| formula | symmetry | method | remark | ΔH_mix relative to RhAl (Pm-3m) and CuAl (Pm-3m) [meV atom⁻¹] |
|---|---|---|---|---|
| CuRh3Al4 | Im-3m | r2SCAN | doubtful: the cell and its end members may not have kept one structure | 5.406 |
| Cu3RhAl4 intermetallic | Im-3m | PET-OMat-S (machine-learned potential) | doubtful: the cell and its end members may not have kept one structure | -39.23 |